DFT results

- PdPtGe2S8 (C2/m): r²SCAN+D3(BJ) energy of mixing from PdGeS4 and PtGeS4 in the P2/m structure -0.081 meV/atom